DFT-HSE06 predicts that Ni2Nb3Ta [Amm2, orthorhombic] has a mean atomic volume of 15.3 Å³/atom.

DFT-r2SCAN predicts that Sn2AlPd9 [P-3m1, trigonal] has a mean atomic volume of 15.5 Å³/atom.

DFT-PBEsol predicts that InAl2P2Sb [Cm] has a mean atomic volume of 24.6 Å³/atom.

r2SCAN+SOC predicts that GeSi3C6 [Cm, monoclinic] (at 10 GPa) has a mean atomic volume of 9.4 Å³/atom.